Simulation summary

Calculations on the third intermediate in the aqueous cleavage of the Si-N bond of Si(NH2)3-NHSiH3 (a cluster model of silicon nitride) by H3PO4 (3 further explicit waters, etchant at 1 mol/L, associative path; at this point: adduct) with ωB97M-V/SMD//B3LYP-D4 yield a Wiberg bond order (WBO) of the silicon–nitrogen bond to the leaving group of 0.46, a central Si atomic charge (IAO) of 1.75 e, an IAO-derived partial atomic charge on the N being displaced of -0.94 e and a WBI(Si–O, new bond) of 0.71. With detailed balance with unit sticking on r2SCAN+rVV10//rev-vdW-DF2, we obtain for Al(N(CH3)2)2Cp(ads) on aluminum/scandium-terminated Al3Sc(111) (remark: the same calculation in rev-vdW-DF2 missed its lab check on binding energies) a desorption rate constant at 200 °C, log10(k/s⁻¹) of -2.2, a desorption rate constant at 300 °C, log10(k/s⁻¹) of 1.7 and a desorption rate constant at 400 °C, log10(k/s⁻¹) of 4.4.